We ran DFT-r2SCAN on Pt11Zr9 in I4/m, tetragonal and found that its ε_1 at 633 nm is 0.55 and its imaginary permittivity ε″ at 633 nm is 17.

When PdCaO3 in P6_322, hexagonal is calculated with DFT-r2SCAN, the bulk elastic modulus is 108 GPa.